Computed values

PBEsol predicts that Sr2Bi2O2Se3 (C2/m) has a harmonic mean of the directional hole effective masses of 0.392 m_e.
r2SCAN predicts that Ag2ZnSiSe2Te2 (C2) (uniaxial strain ε = -2% along [100]) (remark: doubtful) has a harmonic mean of the directional hole effective masses of 0.288 m_e.
mBEEF predicts that gallium(II) sulfide (R-3m) has a harmonic mean of the directional hole effective masses of 0.578 m_e.
mBJ predicts that LiBa4Ta3O12 (Im-3m) (remark: doubtful) has a harmonic mean of the directional hole effective masses of 2.381 m_e.
PBEsol predicts that In2B3N5 (I-4m2) (at 4 GPa) (remark: doubtful) has a harmonic mean of the directional hole effective masses of 0.417 m_e.
r2SCAN predicts that AgAlGeO4 (I-4) (+2.4% biaxial strain in the (001) plane) (remark: doubtful) has a harmonic mean of the directional hole effective masses of 5.360 m_e.
LAK gives SrLu2HfO6 (R-3) (constrained to the SrLa2HfO6 lattice) a harmonic mean of the directional hole effective masses of 1.540 m_e.
rev-vdW-DF2 gives Ge2S3H2 (R-3) (+0.75% biaxial strain in the (0001) plane) (remark: doubtful: two programs disagree under rev-vdW-DF2) a harmonic mean of the directional hole effective masses of 6.895 m_e.
HSE06+D3(BJ) gives C8H10N2Se6 (P1) (remark: doubtful) a harmonic mean of the directional hole effective masses of 2.213 m_e.
PBEsol predicts that CsK2AsO4 (I-42m) (remark: doubtful) has a harmonic mean of the directional hole effective masses of 3.348 m_e.
PBEsol predicts that CaGeO3 wollastonite (P-1) (+0.8% biaxial strain in the (001) plane) (remark: doubtful) has a harmonic mean of the directional hole effective masses of 4.696 m_e.
r2SCAN+D3(BJ) predicts that C4H5BrClN3 (P-1) (at p = 1 GPa) (remark: doubtful) has a harmonic mean of the directional hole effective masses of 1.439 m_e.
HSE06+D3 predicts that C16H16N2S4 (P-1) (remark: doubtful) has a harmonic mean of the directional hole effective masses of 6.543 m_e.
MVS gives IBrCl2 (P-1) a harmonic mean of the directional hole effective masses of 2.200 m_e.
r2SCAN gives Cs3InF4 (R3m) a harmonic mean of the directional hole effective masses of 3.765 m_e.
SCAN gives Cs4K2SbP (P-6m2) (uniaxial strain ε = +2% along [0001]) (remark: doubtful) a harmonic mean of the directional hole effective masses of 1.591 m_e.
N12-SX gives Mg3NiO4 (Cmmm) a harmonic mean of the directional hole effective masses of 1.901 m_e and a largest atomic spin magnetic moment of 1.688 μ_B.
LAK predicts that MgIn2SiN4 (I-42m) ((001)-plane biaxial strain: +2.4%) has a harmonic mean of the directional hole effective masses of 0.880 m_e.
mBJ gives Ge2N2O (Cmc21) (-1% uniaxial strain along [010]) a harmonic mean of the directional hole effective masses of 1.808 m_e.
r2SCAN+rVV10 gives PdPtSn2S6 (Cm) a harmonic mean of the directional hole effective masses of 1.135 m_e.
TM gives HfSnPtSe6 (R3) a harmonic mean of the directional hole effective masses of 0.491 m_e.
GLLB-SC predicts that Sr2Ca2SiGe (Imma) ((001)-plane biaxial strain: -3%) has a harmonic mean of the directional hole effective masses of 0.390 m_e.
PBEsol predicts that Cs2Te3 (Cmc21) (uniaxial strain ε = -1% along [100]) has a harmonic mean of the directional hole effective masses of 0.561 m_e, a strain energy per atom of 0.336 meV atom⁻¹ and a σ_uniaxial (tensile > 0) of -0.252 GPa.
PBEsol gives gadolinium vanadate (I41/amd) ((100)-plane biaxial strain: -1.5%) (remark: doubtful) a harmonic mean of the directional hole effective masses of 2.322 m_e.
r2SCAN+D4 gives Ca3MgZn2N2P2 (Pm) a harmonic mean of the directional hole effective masses of 0.304 m_e.
AK13 predicts that Cd2BiPSe6 (Cmc21) has a harmonic mean of the directional hole effective masses of 0.664 m_e.
r2SCAN predicts that WGeO4 (Pnna) (+2% equibiaxial strain in (001), other strain components zero) (remark: doubtful) has a harmonic mean of the directional hole effective masses of 2.903 m_e.
r2SCAN+D3(BJ)-ATM predicts that C2H6Cd (P21/c) (at p = 1 GPa) (remark: doubtful) has a harmonic mean of the directional hole effective masses of 2.497 m_e.
LDA predicts that BaYSe2F (P4/mmm) has a harmonic mean of the directional hole effective masses of 0.409 m_e, a Hill shear modulus of 35.25 GPa, a Hill Young's modulus EH of 89.71 GPa, an elastic tensor component C11 of 141.2 GPa and an elastic tensor component C12 of 30.27 GPa.
PBEsol predicts that Sr2AsBr (R-3m) (constrained to the Sr2AsCl lattice) has a harmonic mean of the directional hole effective masses of 0.521 m_e, a Hill shear modulus of 22.47 GPa, a Hill Young's modulus EH of 56.58 GPa, an elastic tensor component C11 of 75.33 GPa and an elastic tensor component C12 of 23.55 GPa.
r2SCAN gives Y6WO12 (R-3) (remark: doubtful) a harmonic mean of the directional hole effective masses of 2.190 m_e.
HISS gives Cs2K3AuO2Te (P-4m2) (constrained to the K3Rb2AuO2Te lattice) (remark: doubtful) a harmonic mean of the directional hole effective masses of 1.546 m_e.